Computed values

crystal	symmetry	method	result
V5Co8	R-3m	r2SCAN	V-3d N(E_F) per eV per V atom 0.74; Co-3d N(E_F) per eV per Co atom 0.64
ScCr2Te4	C2/m	r2SCAN+rVV10	mean net atomic charge of Sc from Bader analysis 1.62 e; mean net atomic charge of Cr from Bader analysis 0.97 e; mean net atomic charge of Te from Bader analysis -0.89 e
Mg2Zr3TaN6	No. 12	r2SCAN	E_form -1.59 eV/atom
NiPdCuSb	No. 216	r2SCAN	abs. cross section per particle volume (small sphere in water, 400–700 nm) 19 μm²/μm³; abs. cross section per particle volume (small sphere in water, 700–1350 nm) 10 μm²/μm³